MEAM (force field) run on CSi₃ [P3m1], (11-20) slab, 6.8 Å film finished: surface energy = 1.9 J/m²